1. trigonal Sc₂In₃AlN₆ (P3m1): SevenNet-l3i5 (machine-learned potential) ΔE_f -0.6 eV per atom
2. trigonal In₄Ga₂P₃As₃ (P3m1): GGA-PBEsol ΔE_f -0.2 eV per atom
3. rhombohedral Mg₄Pd₃Zn (R3̄m): GGA-PBEsol ΔE_f -0.5 eV per atom
4. monoclinic Sn₃Hg₃Se₂Te₄ (C2/m), ordered, space group C2/m, 50% unlike pairs: PET-OMAD-S (machine-learned potential) ΔE_f -0.2 eV per atom
5. tetragonal Mg₃WN₄ (I4̄2m): r²SCAN ΔE_f -1.0 eV per atom
6. hexagonal Hf₄Si₂GeZn (P6̄m2): mBEEF ΔE_f -0.3 eV per atom
7. trigonal Ga₃B₅N₅P₃ (P3m1): r2SCAN+D3(BJ) ΔE_f 0.0 eV per atom
8. tetragonal Ba₂BiNbO₆ (I4/m): r²SCAN ΔE_f -2.7 eV per atom
9. TaVSn2Se8 (P-1): optB88-vdW (remark: doubtful: it includes the strain energy of another functional's geometry) ΔE_f -0.5 eV per atom
10. cubic Li₃AsSe₄ (P4̄3m): BEEF-vdW ΔE_f -0.7 eV per atom
11. monoclinic ordered In₀.₇₅Ga₀.₂₅P₀.₂₅Sb₀.₇₅ (Pm): optB88-vdW (remark: doubtful: it includes the strain energy of another functional's geometry) ΔE_f -0.1 eV per atom
12. monoclinic ordered LiAlSe₀.₅Te₁.₅ (C2): GGA-PBEsol ΔE_f -0.8 eV per atom
13. La2Pt3In3 (Amm2): r²SCAN ΔE_f -0.8 eV per atom
14. LiScRhSb (F-43m): r2SCAN+rVV10 ΔE_f -0.9 eV per atom
15. triclinic SnC₂N₂O₂ (P1̄): MACE-MPA-0 (machine-learned potential) (remark: doubtful: it includes the strain energy of another functional's geometry) ΔE_f -0.6 eV per atom
16. trigonal TiNb₃Se₈ (P3̄m1): HSE06+D3(BJ) (remark: doubtful: it includes the strain energy of another functional's geometry) ΔE_f -1.0 eV per atom
17. tetragonal TiTaO₄ (I4̄m2): TPSS (remark: doubtful: it includes the strain energy of another functional's geometry) ΔE_f -2.9 eV per atom
18. cubic CaCu₃O₄ (Pm3̄n): BEEF-vdW (remark: doubtful: it includes the strain energy of another functional's geometry) ΔE_f -1.2 eV per atom
19. MnAu5 (Amm2): HSE06 (remark: not the ground state; doubtful: it includes the strain energy of another functional's geometry) ΔE_f -0.1 eV per atom
20. Ta3Ag (Pm-3n): HSE06 ΔE_f 0.3 eV per atom
21. monoclinic TaSn₂Pt₂S₁₀ (C2/m): LDA (remark: doubtful: it includes the strain energy of another functional's geometry) ΔE_f -0.6 eV per atom
22. LiHF2 (R-3m): HSE06 ΔE_f -2.4 eV per atom [measured: formation enthalpy = -225.22 kcal/mol (298 K)]
23. monoclinic HfTa₂SnSe₈ (P2/m): BEEF-vdW (remark: doubtful: it includes the strain energy of another functional's geometry) ΔE_f -0.8 eV per atom
24. BaSrMnO4 (I4mm): GGA-PBEsol ΔE_f -2.5 eV per atom